{"compound": "Al(111)-supported Pt6 cluster", "method": "r²SCAN+rVV10", "remark": "this method missed its lab check; reactions weren't searched for, so a lower one may exist", "energy of the configuration with broken surface bonds relative to the lowest-energy intact one [eV]": -4.79}
{"compound": "Ru_2/ML-WS2 (ML = monolayer)", "method": "r²SCAN+rVV10", "remark": "this method missed its lab check; reactions weren't searched for, so a lower one may exist", "energy of the configuration with broken surface bonds relative to the lowest-energy intact one [eV]": -1.45}
{"compound": "a 5-atom Co cluster on α-cristobalite SiO2(101) with 4.9 Si-CH3 per nm²", "method": "r²SCAN+rVV10", "remark": "this method missed its lab check; reactions weren't searched for, so a lower one may exist", "energy of the configuration with broken surface bonds relative to the lowest-energy intact one [eV]": -0.92}
{"compound": "supported W_2 cluster on the θ-TaN(0001) surface with a complete NH layer in the next N positions", "method": "PBEsol", "remark": "an idealized termination; the same calculation in r2SCAN+rVV10 missed its lab check; reactions weren't searched for, so a lower one may exist", "energy of the configuration with broken surface bonds relative to the lowest-energy intact one [eV]": -1.89}
{"compound": "a 5-atom Mo cluster on Co(0001)", "method": "RPBE", "remark": "the same calculation in r2SCAN+rVV10 missed its lab check; reactions weren't searched for, so a lower one may exist", "energy of the configuration with broken surface bonds relative to the lowest-energy intact one [eV]": -0.28}
{"compound": "a 4-atom Ir cluster on β-Si3N4(10-10) with 4.5 NH2 and 4.5 NH per nm²", "method": "r²SCAN+rVV10", "remark": "this method missed its lab check; reactions weren't searched for, so a lower one may exist", "energy of the configuration with broken surface bonds relative to the lowest-energy intact one [eV]": -0.12}
{"compound": "cluster of 5 platinum atoms on a bare (10-10)-oriented wurtzite ZnO substrate", "method": "r²SCAN+rVV10", "remark": "this method missed its lab check; reactions weren't searched for, so a lower one may exist", "energy of the configuration with broken surface bonds relative to the lowest-energy intact one [eV]": -0.04}
{"compound": "Ag(111)-supported Mo5 cluster", "method": "r²SCAN+rVV10", "remark": "this method missed its lab check; reactions weren't searched for, so a lower one may exist", "energy of the configuration with broken surface bonds relative to the lowest-energy intact one [eV]": -1.30}
{"compound": "Mo_4/ML-MoS2 (ML = monolayer)", "method": "r²SCAN+rVV10", "remark": "this method missed its lab check; reactions weren't searched for, so a lower one may exist", "energy of the configuration with broken surface bonds relative to the lowest-energy intact one [eV]": -2.89}
{"compound": "5-atom Ir cluster on the TiN(111) surface terminated with a monolayer of NH substituting for the next N layer", "method": "r²SCAN+rVV10", "remark": "an idealized termination; this method missed its lab check; reactions weren't searched for, so a lower one may exist", "energy of the configuration with broken surface bonds relative to the lowest-energy intact one [eV]": -1.34}
{"compound": "4-atom In cluster on Si(100)-(2×1):H with one H on each dimer atom", "method": "r²SCAN+rVV10", "remark": "this method missed its lab check; reactions weren't searched for, so a lower one may exist", "energy of the configuration with broken surface bonds relative to the lowest-energy intact one [eV]": -0.35}
{"compound": "adsorbed Al3 cluster on the basal plane of monolayer 1T-PtSe2", "method": "r²SCAN+rVV10", "remark": "this method missed its lab check; reactions weren't searched for, so a lower one may exist", "energy of the configuration with broken surface bonds relative to the lowest-energy intact one [eV]": -3.42}
{"compound": "Pt(111)-supported W5 cluster", "method": "r²SCAN+rVV10", "remark": "this method missed its lab check; reactions weren't searched for, so a lower one may exist", "energy of the configuration with broken surface bonds relative to the lowest-energy intact one [eV]": -2.57}
{"compound": "adsorbed Co2 cluster on the basal plane of monolayer 1T-HfS2", "method": "r²SCAN+rVV10", "remark": "this method missed its lab check; reactions weren't searched for, so a lower one may exist", "energy of the configuration with broken surface bonds relative to the lowest-energy intact one [eV]": -0.34}
{"compound": "a 2-atom Rh cluster on bare β-Mo2N(001)", "method": "PBEsol", "remark": "the same calculation in r2SCAN+rVV10 missed its lab check; reactions weren't searched for, so a lower one may exist", "energy of the configuration with broken surface bonds relative to the lowest-energy intact one [eV]": -1.02}
{"compound": "W_6/ML-MoTe2 (ML = monolayer)", "method": "r²SCAN+rVV10", "remark": "this method missed its lab check; reactions weren't searched for, so a lower one may exist", "energy of the configuration with broken surface bonds relative to the lowest-energy intact one [eV]": -4.15}
{"compound": "Mo_2 on bare β-Mo2N-type tetragonal W2N(001)", "method": "PBEsol", "remark": "the surface is metastable, as it has a lower form; the same calculation in r2SCAN+rVV10 missed its lab check; reactions weren't searched for, so a lower one may exist", "energy of the configuration with broken surface bonds relative to the lowest-energy intact one [eV]": -2.33}
{"compound": "6-atom Cu nanocluster on W(110) with O occupying threefold hollows in a (2×1) superstructure at 50% of a monolayer", "method": "r²SCAN+rVV10", "remark": "this method missed its lab check; reactions weren't searched for, so a lower one may exist", "energy of the configuration with broken surface bonds relative to the lowest-energy intact one [eV]": -1.08}
{"compound": "a 6-atom Ti cluster on bare TiC(100)", "method": "r²SCAN+rVV10", "remark": "this method missed its lab check; reactions weren't searched for, so a lower one may exist", "energy of the configuration with broken surface bonds relative to the lowest-energy intact one [eV]": -0.31}
{"compound": "Ti(0001)-supported Mo4 cluster", "method": "PBEsol", "remark": "the slab's magnetism may be an artefact; the same calculation in r2SCAN+rVV10 missed its lab check; reactions weren't searched for, so a lower one may exist", "energy of the configuration with broken surface bonds relative to the lowest-energy intact one [eV]": -0.26}
{"compound": "6-atom tungsten cluster supported on hydroxylated α-Al2O3(0001) bearing 15.3 bridging OH per square nanometre", "method": "r²SCAN+rVV10", "remark": "this method missed its lab check; reactions weren't searched for, so a lower one may exist", "energy of the configuration with broken surface bonds relative to the lowest-energy intact one [eV]": -1.85}
{"compound": "W5 cluster adsorbed on the clean (-111) surface of monoclinic HfO2", "method": "r²SCAN+rVV10", "remark": "this method missed its lab check; reactions weren't searched for, so a lower one may exist", "energy of the configuration with broken surface bonds relative to the lowest-energy intact one [eV]": -0.05}